DFT results

| Formula | Space group | System | Theory | Remark | Result | measured |
|---|---|---|---|---|---|---|
| K12(AsO5)(AsO4)3 | P1 | - | r2SCAN+rVV10 | - | energy relative to competing phases 43 meV per atom; cohesion energy 4.00 eV/atom | - |
| Ca₂LiIBr₂ClF | No. 2 | - | r2SCAN+rVV10 | - | modulus of elasticity in shear 7 GPa; elastic modulus 18 GPa | - |
| Si₃B₄O₁₂ | No. 220 | - | r²SCAN | - | mean atomic volume 13.8 A^3/atom | - |
| Lu₂O₂Se | No. 139 | - | r2SCAN+rVV10 | - | bulk modulus K 101 GPa | - |
| Li10Sr5Ge4SiO20 | C2 | - | r²SCAN | - | volumetric mass density 4.03 g/cm^3; energy relative to competing phases 3 meV per atom; cohesion energy 5.07 eV/atom | - |
| T2-Al₂MgC₂ | - | (0001) face, against: water | r2SCAN+rVV10 | - | IE (semilocal DFT) 3.90 eV; electron affinity χ from a semilocal functional 1.78 eV | - |
| GeS₂ | No. 122 | (301) face | r²SCAN | may be polar | surface formation energy 0.26 J m-2 | - |
| MoIr2 | P21/m | - | r²SCAN | - | net spin moment 0.00 μB per atom | - |
| Cs8Sn7TeI8O48 | P3 | - | r²SCAN | - | net spin moment 0.00 μB per atom | - |
| Re₂W₅C₇ | No. 38 | neutral vacancy on the C sublattice (V(C)) | PBEsol | - | total magnetic moment change ΔM upon vacancy formation 0.00 Bohr magnetons | - |
| Rh₄Ru₁₁La₄GeAs₄₈ | No. 148 | - | r²SCAN | - | E_f -0.55 eV/atom | - |
| Ni₃Ce | No. 51 | - | r2SCAN+rVV10 | - | computed band gap 0.00 eV | - |
| Sc₃As | No. 63 | - | r²SCAN | - | γ (most stable face and termination) 1.08 J m-2; work function ϕ of the energetically favoured termination of the easiest-to-form crystal face 2.44 eV | - |
| CuLi₂PO₄ | No. 154 | - | derived from HSE06, and from the study of self-trapping (r2SCAN, with the carrier's self-interaction removed), with any spin-orbit correction | - | computed energy gap, corrected for any spin-orbit coupling, minus the depth of the self-trapped hole (STH) state measured from the VBM 1.79 eV | - |
| SnCs₄Se₄ | No. 62 | - | HSE06 | - | computed band gap 2.72 eV | - |
| CdHg₂S₃ | No. 36 | - | r2SCAN+rVV10 | - | modulus of elasticity in shear 14 GPa; elastic modulus 39 GPa | - |
| ZnLa₃SrLiSb₂O₁₂ | No. 7 | (001) face | r²SCAN | may be polar | surface formation energy 1.39 J m-2 | - |
| Ti₂₉N₃₁ | No. 2 | - | r²SCAN | - | mean atomic volume 9.7 A^3/atom | - |
| Sr2LaH5O | Imm2 | - | HSE06 | - | computed E_g^dir 3.29 eV; computed band gap with SOC 2.69 eV; volumetric mass density 3.83 g/cm^3; energy relative to competing phases 36 meV per atom | - |
| InFe₁₅GdSi₁₅O₄₈ | No. 1 | - | r2SCAN+U | - | bulk modulus K 81 GPa | - |
| spinel CdIn2Se4 | Fd-3m | - | G0W0 with spin-orbit coupling | - | computed band gap 1.09 eV | CdIn2Se4 (phase not stated): band gap 1.51 eV (indirect) |
| Ag₅Mg₃ | No. 65 | - | LDA | - | modulus of elasticity in shear 21 GPa; elastic modulus 60 GPa | - |
| In2P2Se3S5 | P21 | - | HSE06+D3 | - | computed band gap 2.86 eV | - |
| AlGa₃In₈As₁₂ | No. 1 | - | HSE06 | - | mean atomic volume 26.5 A^3/atom | - |
| InSCl | R3m | - | HSE06+D3 | - | computed band gap 3.40 eV | - |
| Zr₂YO₅Cl | No. 14 | (100) face | PBEsol | - | IP 6.53 eV | - |
| PaDyO₄ | No. 166 | (011̄2) face | r²SCAN | 4f levels left out | IP 6.71 eV | - |
| Ba2BiO | I4/mcm | - | r2SCAN+rVV10 | - | modulus of elasticity in shear 18 GPa; elastic modulus 45 GPa | - |
| HgAl2S4 | I-4 | - | HSE06 | - | computed E_g^dir 3.27 eV | - |
| Cd₃Mg₃Ag₄Li₂F₁₈ | No. 127 | - | r2SCAN+rVV10 | - | net spin moment 0.00 μB per atom | - |
| LiTa3Os4 | Im-3m | (211) surface | r²SCAN | - | surface formation energy 3.24 J m-2 | - |
| SrIr2BeB | Fdd2 | - | PBEsol | - | mean atomic volume 15.9 A^3/atom | - |